formula & space group & system & functional & remark & result \\
\hline
La$_3$BiS$_2$(11$\bar{2}$0) slab & P$\bar{3}$m1 & d$_{slab}$ = 4.3 Å & LDA (VWN) & doubtful & density of states N(E) averaged over approximately E$_F$ ± 0.2 eV 0.895 states/eV per atom \\
Hf$_3$RhPd$_2$Al$_3$(10$\bar{1}$0) slab & P$\bar{6}$2m & d$_{slab}$ = 12.4 Å & hybrid DFT (HSE06) & - & density of states N(E) averaged over approximately E$_F$ ± 0.2 eV 0.468 states/eV per atom \\
TaW$_2$S$_4$Se$_2$ & Cm & two-dimensional crystal, number of layers: 1 & r2SCAN+D3(BJ) & - & density of states N(E) averaged over approximately E$_F$ ± 0.2 eV 0.324 states/eV per atom \\
Zr4CoPt & I422 & (100) surface, 6.5 Å film & DFT (LDA) & - & density of states N(E) averaged over approximately E$_F$ ± 0.2 eV 1.211 states/eV per atom \\
MgMnAu$_2$(110) slab & P4/mmm & d$_{slab}$ = 4.5 Å & mBEEF & doubtful & density of states N(E) averaged over approximately E$_F$ ± 0.2 eV 0.434 states/eV per atom; spin polarization near E$_F$ -19.43 % \\
Ag$_2$CuAl$_2$(10$\bar{1}$1) slab & R$\bar{3}$m & d$_{slab}$ = 9.9 Å & EV93 & - & density of states N(E) averaged over approximately E$_F$ ± 0.2 eV 0.334 states/eV per atom \\
Mg2AuAg & Fm-3m & - & hybrid DFT (HSE06) & - & density of states N(E) averaged over approximately E$_F$ ± 0.2 eV 0.239 states/eV per atom; avg. Fermi velocity v$_F$ 14.43 10⁵ m/s \\
MnCo4Ni4 & - & (100) film, about 11 Å thick (on the ordered crystal's own axes), with Fe for the outermost Ni & DFT (r2SCAN) & - & density of states N(E) averaged over approximately E$_F$ ± 0.2 eV 0.810 states/eV per atom; spin polarization near E$_F$ -72.60 %; highest spin magnetic moment among all atomic sites 3.554 Bohr magnetons \\